Calculated properties

Co2Hf2Ta2O11 (P-1) was studied in GGA-PBE, where its crystal density equals 7.41 g/cm³, its decomposition energy ΔEd (compound minus competing phases) equals 92 meV atom⁻¹ and its cohesive energy per atom equals 6.83 eV/atom. triclinic Si₂H₆Cl (P1, No. 1) was studied in r2SCAN+D4, where its crystal density equals 1.19 g/cm³ and its decomposition energy ΔEd (compound minus competing phases) equals 103 meV atom⁻¹. Within r2SCAN meta-GGA, tetragonal Cs₂NiAs₂ (I4/mmm, No. 139) is found to have a formation energy of -0.37 eV/atom. Within r2SCAN+U, triclinic lithium iron phosphate hydroxide (LiFe(PO₄)(OH)) (P-1, No. 2) is found to have a theoretical smallest direct gap of 2.89 eV. LiSb(BO3)2 (R-3c) was studied in r2SCAN meta-GGA, where its crystal density equals 4.11 g/cm³, its decomposition energy ΔEd (compound minus competing phases) equals 23 meV atom⁻¹ and its cohesive energy per atom equals 5.55 eV/atom. Within r2SCAN meta-GGA, tetragonal LaCu₂As₂ (I4/mmm, No. 139) is found to have a formation energy of -0.75 eV/atom. tetragonal strontium fluorosilicate (SrSiF₆) (I4/m, No. 87) was studied in an optimally tuned hybrid (PBE-based), where its tuned short-range Fock exchange fraction α equals 49.0 % and its position variance ⟨r²⟩ − ⟨r⟩² of the tuning Wannier function equals 2.36 Å². rhombohedral LiCo(CO₃)₂ (R-3, No. 148) was studied in r2SCAN meta-GGA, where its crystal density equals 3.63 g/cm³, its decomposition energy ΔEd (compound minus competing phases) equals -12 meV atom⁻¹ and its cohesive energy per atom equals 5.42 eV/atom. hexagonal KTl (P-62m, No. 189) was studied in r2SCAN meta-GGA, where its cell volume per atom equals 45.1 Å³/atom. monoclinic Cu₃Mn₂In₃Te₈ (C2, No. 5) was studied in r2SCAN meta-GGA, where its magnetization M equals 0.00 μB/atom. Within r2SCAN+U, tetragonal Cs₃NiCl₅ (I4/mcm, No. 140) is found to have a formation energy of -1.81 eV/atom. Within r2SCAN meta-GGA, LaAuSn (P-6m2) is found to have a shear modulus of 24 GPa and a Young's modulus of elasticity of 63 GPa. Within HSEsol, Cs2NaAgCl6 (I4/mmm) is found to have a theoretical energy gap of 1.30 eV. Mg5Tl (Cm) was studied in r2SCAN meta-GGA, where its crystal density equals 3.83 g/cm³, its decomposition energy ΔEd (compound minus competing phases) equals 41 meV atom⁻¹, its cohesive energy per atom equals 1.77 eV/atom and its DOS at the Fermi level equals 0.36 per eV per atom. orthorhombic K₂MgGe₄ (Fddd, No. 70) was studied in r2SCAN meta-GGA, where its cell volume per atom equals 33.0 Å³/atom. Within r2SCAN meta-GGA, PbCuO3 (Cc) is found to have a formation energy of -0.83 eV/atom. tetragonal K₂NiCl₆ (P4/mmm, No. 123) was studied in r2SCAN+rVV10, where its largest atomic magnetic moment equals 1.50 Bohr magnetons, its magnetization equals 0.00 T and its energy of the lowest non-ferromagnetic order relative to the ferromagnetic state equals -188 meV per magnetic atom. La5Ru2Pb (I4/mcm) was studied in GGA-PBE, where its cell volume per atom equals 29.5 Å³/atom. enargite-type copper(I) tetrathiophosphate was studied in GGA-PBE, where its formation energy equals -0.28 eV/atom. Within GGA-PBE, tetragonal Na₄SnTe₄ (P-42₁c, No. 114) is found to have a magnetization M of 0.00 μB/atom. tetragonal GeSi₂O₆ (I-42d, No. 122) was studied in r2SCAN meta-GGA, where its formation energy equals -2.58 eV/atom. Within r2SCAN meta-GGA, La3Ag3Sb4 (I-43d) is found to have a crystal density of 7.61 g/cm³, a decomposition energy ΔEd (compound minus competing phases) of 52 meV atom⁻¹ and a cohesive energy per atom of 3.96 eV/atom. Within r2SCAN+U, monoclinic ferrous oxide (FeO) (C2/c, No. 15) is found to have a crystal density of 5.67 g/cm³ and a decomposition energy ΔEd (compound minus competing phases) of 93 meV atom⁻¹. As measured, FeO (rock-salt, Fm-3m) has a density of 5.87 g/cm³ (298 K, wuestite Fe_xO, nominally FeO, X-ray density). Within r2SCAN meta-GGA, hexagonal Nb₃S₄ (P6₃/m, No. 176) is found to have a cell volume per atom of 19.5 Å³/atom.